formula, method, remark, result
"single Ru adatom at a B step (with a triangular microfacet) of Ru(0001), with W in every third edge site", r2SCAN+rVV10, this method missed its lab check on barriers; the slab's magnetism may be an artefact; the added element's arrangement is assumed, "barrier for descending the step by exchange, from its upper edge 0.840 eV"
single iridium adatom at a close-packed step of W(110), r2SCAN+rVV10, this method missed its lab check on barriers; the program warned about an electronic state; the slab's magnetism may be an artefact, "barrier for descending the step by exchange, from its upper edge 1.498 eV; Ehrlich-Schwoebel barrier by exchange (descent saddle less terrace saddle) 0.760 eV"
"Cu/Cu(111), single adatom at a B-type step with alternating Cu and Co edge atoms", PBEsol, the same calculation in r2SCAN+rVV10 missed its lab check on barriers; a lower route may have been missed; the added element's arrangement is assumed, "barrier for descending the step by exchange, from its upper edge 0.191 eV"